With PBEsol on HSE06 geometries, we obtain for an Y substitutional on Ge in quartz-type germanium oxide (charge +2, spin 3/2, about C1 symmetry, nucleus: O with 1 Ge at 1.79 Å, with the most spin) (remark: a lower, rearranged state exists; a state with opposed spins is lower; the ground state is unsure) an isotropic ¹⁷O hyperfine coupling a of -6.85 MHz, an axial ¹⁷O hyperfine coupling b (A∥ = a + 2b) of -33.6 MHz, a quadrupole coupling eQVzz/h of ¹⁷O of -9.90 MHz and a net spin on the atom (in its Voronoi cell) of 1.016 electrons.
Calculations on a Zn atom (bonded to 4 O; 3.80 Å from the defect) at an O vacancy holding one H (charge +1; as H on metal; the missing O was bonded to 3 Ga; nearest metals Ga at 1.7 Å, Ga at 2.3 Å, Ga at 2.5 Å, Ga at 2.9 Å and Ga at 3.3 Å) in non-crystalline Ga-Zn oxide of metal composition Ga:Zn = 5:1 with HSE06 on r2SCAN geometries (remark: such values missed their lab check; a learned potential made the glass; the sign means little, as η is near 1) yield a quadrupole coupling C_Q of ⁶⁷Zn of 15.5 MHz.
Calculations on one C atom on free-standing monolayer 1H-MoS2 with two S vacancies, one in each face and as close as they can be with RPBE-D3(0) on r2SCAN+rVV10 geometries (remark: r2SCAN+rVV10 missed the one such barrier measured; only between two bound sites, not for getting free; partly strain, at r2SCAN+rVV10's lattice constant) yield a barrier to pass through the sheet from where it lands of 0.51 eV.
With HSE06, we obtain for a N substitutional on O paired with a W substitutional on Hf in HZO [Pc, no. 7] (chemically ordered alloy, most stable configuration at every charge state) (remark: not checked against measurements) a transition level above valence band (+1/0) of 3.68 eV, a pressure coefficient of the transition level's height above the valence band (+1/0) of 28 meV/GPa and a pressure coefficient of the transition level's depth below the conduction band (+1/0) of -17 meV/GPa.
Calculations on substitutional B paired with substitutional N in alpha-germanium (total magnetization (μB): 0 for q = 0, 1 for q = -1) with HSE06 (remark: the pair isn't bound at some charges) yield a mass-weighted displacement ΔQ between the charge states (0/-1) of 1.25 amu^½ Å and a largest displacement of an atom between the charge states (0/-1) of 0.10 Å.
With LDA, we obtain for the P21/c monoclinic phase of HfO2 with La dopants on 3.12% of cation sites and P co-dopants on 3.12% (0 GPa, Hf30LaPO64 quasirandom supercell, single configuration) (remark: not checked against measurements) a shortest edge of the pseudocubic cell of 5.077 Å, a middle edge of the pseudocubic cell of 5.146 Å and a longest edge of the pseudocubic cell of 5.275 Å.
Calculations on the reaction AlH(CH3)2* → Al(CH3)2* + H* on Al/Sc-terminated Al3Sc(111) precovered with 8.6 Cl per nm² (1.16 nm² cell) with rev-vdW-DF2 (remark: this method missed its lab check on clean surfaces' barriers; the saddle has no imaginary mode on a rigid slab; the layer rearranges into a higher form than its reference, and a lower one may exist; it binds differently on the clean surface) yield an energy of the transition state less that on the clean surface, both relative to the gas of 0.39 eV.
Calculations on an Y substitutional on La paired with an Y substitutional on La in hexagonal lanthanum(III) oxide (charge +1, spin 1/2, about Cs symmetry, nucleus: La with 7 O at 2.31 to 3.07 Å, 3.07 Å from the atom with the most spin, mean of 2 alike) with HSE06 yield a net spin on the atom (in its Voronoi cell) of 0.001 electrons, a net p spin on the atom (in its PAW sphere) of 0.001 electrons and a net d spin on the atom (in its PAW sphere) of -0.001 electrons.
Calculations on a Cl atom (bonded to Si, and to Zr of the surface; one of 2 alike) of intact adsorbed SiCl4 on clean monoclinic ZrO2(-111) surface (surface coverage 0.75 nm⁻²) with r2SCAN ΔSCF on r2SCAN+rVV10 geometries (remark: its lab check passed, but had no case like this; at best metastable, as a reacted form is lower) yield a core-level Cl 2p3/2 binding energy (from the vacuum level of the adsorbate-free surface, calibrated to one measured line) of 204.28 eV.
Calculations on the Si(OH)3-CF3 cluster (modelling a low-k film, as deposited or after a plasma) undergoing Si-C bond cleavage by OH⁻ in water (3 added explicit waters, c(etchant) = 1 mol/L, along the associative path) with r2SCAN-D4/SMD//B3LYP-D4 (remark: this method missed its lab check) yield a Gibbs energy barrier at 25 °C (largest rise from the reactants or any minimum reached first) of 48.0 kJ/mol and a log10 of the Eyring rate per bond in s⁻¹ (25 °C, 1 mol/L of etchant) of 4.4.
Calculations on a Zn atom (bonded to 4 O at 1.92 to 2.08 Å) in non-crystalline In-Zn oxide of metal composition In:Zn = 5:1 (quenched sample no. 7, free of defects) with HSE06 on r2SCAN geometries (remark: such values missed their lab check; a learned potential made the glass; the sign means little, as η is near 1) yield a quadrupole coupling C_Q of ⁶⁷Zn of -29.0 MHz.
Calculations on the reaction Si-C + H2S → Si-SH + H-C of one molecule with one Si-C bond in organosilicate glass (SiCOH) with 25% of the bridging O atoms replaced by CH2 (Si32C16O48H32 supercell) (single site chosen for a low-energy transition state: bond length 1.85 Å, Si under attack with 2 O and 2 C neighbors, departing C with 2 H and 2 Si neighbors and angles to the bond of 106°, 111° and 114°) with r2SCAN on r2SCAN+rVV10 geometries (remark: the same calculation in r2SCAN+rVV10 missed its lab check on reaction energies; the glass is a bond-switching model) yield a reaction energy (from the free gas and the empty glass, negative if favourable) of 0.62 eV.
With r2SCAN+rVV10, we obtain for an unsupported slab model of β-Ga2O3(010) built from 10 cation layers of the C2/m crystal (planes indexed in a 12.2 Å × 3.0 Å × 5.8 Å cell, peroxide-type O adatom coverage of 3 per 69 Å² cell on each face) (remark: not checked against measurements) a spacing between cation layers 1 and 2 (counted from the surface, mean of both faces) of 1.572 Å, a spacing between cation layers 2 and 3 (counted from the surface, mean of both faces) of 1.514 Å, a spacing between cation layers 3 and 4 (counted from the surface, mean of both faces) of 1.534 Å, a spacing between cation layers 4 and 5 (counted from the surface, mean of both faces) of 1.520 Å and a spacing between cation layers 5 and 6 (counted from the surface, mean of both faces) of 1.522 Å.
Calculations on a Ge substitutional on Al in sapphire (aluminium oxide) (total magnetization (μB): 1 for q = -2, 0 for q = -3) with HSE06 (remark: one charge is never the lowest (negative U); such values missed their lab check) yield an emission width at 0 K (hole capture at charge -3) of 0.61 eV.
Calculations on missing O atom with 2 F atoms added, near the boundary of monoclinic HfO2(001) on amorphous SiO2 (m-HfO2 side of interface 2, defect-interface separation 0.5 Å) with HISS (remark: one site in one model; includes a wider rearrangement of the stack; not checked against measurements) yield a binding energy (positive if bound) relative to 2 free F atoms (charge 0 before and after) of 12.85 eV, a binding energy (positive if bound) relative to 2 free F atoms (Fermi level at the VBM of monoclinic HfO2) of 5.08 eV, a binding energy (positive if bound) relative to 2 free F atoms (Fermi level at mid-gap of monoclinic HfO2) of 11.60 eV and a binding energy (positive if bound) relative to 2 free F atoms (Fermi level at the CBM of monoclinic HfO2) of 12.19 eV.
With rev-vdW-DF2, we obtain for the reaction Ru(tmm)(CO)3* → Ru(CH2C(CH)CH2)(CO)3* + H* on Ru(10-15) precovered with 8.9 O per nm² (1.69 nm² cell, tmm: trimethylenemethane) (remark: this method missed its lab check on clean surfaces' barriers; the layer rearranges into a higher form than its reference, and a lower one may exist; an adsorbed state may be short-lived; the layer has a lower arrangement that the search missed; the search may have missed a lower arrangement of the layer; the barrier may be too low, as DFT didn't follow the whole path) an activation barrier from the adsorbed reactant of 1.30 eV.
With HSE06, we obtain for an As substitutional on Si paired with a C interstitial in 4H-silicon carbide (charge-state-specific ground-state geometry) (remark: not checked against measurements) a relaxation volume (charge 0) of 13.7 Å³, a slope of the formation energy with tensile biaxial strain in the (001) plane (charge 0) of -472 meV/%, a slope of the formation energy with tensile strain under uniaxial stress along [100] (charge 0, minimum over orientations) of -262 meV/% and a slope of the formation energy with tensile strain under uniaxial stress along [100] (charge 0, maximum over orientations) of -35 meV/%.
With PBEsol ΔSCF on HSE06 geometries, we obtain for an O atom (bonded to 3 Al at 1.78 to 1.93 Å; 4.3 Å from the defect's centre; 5.1 Å into the amorphous Al2O3 from the other interface) at an O vacancy (charge +2; 4.2 Å into the amorphous Al2O3 from the interface) in a stack of a-HfO2 on a-Al2O3 (remark: atoms' shifts narrowly missed their lab check; one small model of the interface; includes a wider rearrangement of the stack) a core-level O 1s binding-energy shift (relative to the same atom without the defect) of 1.71 eV, an initial-state part of the O 1s shift (relative to the same atom without the defect) of 1.73 eV and a final-state (screening) part of the O 1s shift (relative to the same atom without the defect) of -0.02 eV.
With r2SCAN ΔSCF on r2SCAN+rVV10 geometries, we obtain for a Hf atom (bonded to 3 N and 5 C, and to F of the surface) of intact adsorbed HfCp(NMe2)3 on F–Si(100)(2×1) with one Si–F bond per dimer atom (surface coverage 0.85 nm⁻²) (remark: not checked against measurements; partly dissociated, with a bond stretched by over 18%; at best metastable, as a reacted form is lower; less sure for a transition metal in a compound) a core-level Hf 4f7/2 binding-energy shift (relative to Hf bonded to 3 N and 5 C in gaseous HfCp(NMe2)3) of 1.50 eV, an initial-state part of the Hf 4f7/2 shift (relative to Hf bonded to 3 N and 5 C in gaseous HfCp(NMe2)3) of 2.52 eV and a final-state (screening) part of the Hf 4f7/2 shift (relative to Hf bonded to 3 N and 5 C in gaseous HfCp(NMe2)3) of -1.02 eV.
Calculations on interstitial Zn (Zn_{i}) diffusion in zirconium [P6_3/mmc, no. 194] with r2SCAN (remark: not checked against measurements; a lower path may be missing; activation energies built on it missed their lab check) yield a migration barrier (in all three dimensions) of 0.26 eV.
Calculations on an O atom (bonded to 4 In; 2.74 Å from the defect) at an O vacancy (charge +2; the missing O was bonded to 2 In and 2 Zn; nearest metals Zn at 2.1 Å, Zn at 2.5 Å, In at 2.5 Å, Zn at 2.9 Å and In at 2.9 Å) in non-crystalline In-Zn oxide of metal composition In:Zn = 1:3 with r2SCAN (remark: such values missed their lab check; a learned potential made the glass; includes a lasting rearrangement of the glass) yield a quadrupole coupling C_Q of ¹⁷O of 2.21 MHz and a field-gradient asymmetry η of 0.82.
With DD-PBE0 on HSE06 geometries, we obtain for substitutional Al paired with substitutional Mg in diamond (carbon) (charge state +1, S = 1, approximately C_3v symmetry) a net spin on all the Al atoms of 0.00 electrons, a net spin on all the C atoms of 1.90 electrons and a net spin on all the Mg atoms of 0.10 electrons.
Calculations on an F atom (bonded to 2 Cu of the surface) of reacted NF3 (split into NO (with O from the slab, with no bond to the surface) and 3 × F (on Cu)) on bare Cu2O(111) (coverage 0.81 per nm²) with r2SCAN on r2SCAN+rVV10 geometries (remark: another termination may be more stable; the surface is metastable, as it has a lower form; includes a rearrangement of the slab; other products may be lower) yield a Bader charge of F (ground state) of -0.66 e.
With r2SCAN ΔSCF on r2SCAN+rVV10 geometries, we obtain for a surface Ti atom (bonded to 8 Si, and to C of the adsorbate; 0.1 Å below the adsorbate-free surface's top heavy atom; one of 2 alike) beside reacted CF2 (split into CF (on Si and Ti) and F (on Ti)) on pristine C54 TiSi2(001) (surface coverage 0.64 nm⁻²) (remark: its lab check passed, but had no case like this; the thin slab distorts; the surface is metastable, as it has a lower form; other products may be lower) a core-level Ti 2p3/2 binding-energy shift (relative to the substrate's own line) of 0.43 eV, an initial-state part of the Ti 2p3/2 shift (relative to the substrate's own line) of 0.75 eV and a final-state (screening) part of the Ti 2p3/2 shift (relative to the substrate's own line) of -0.32 eV.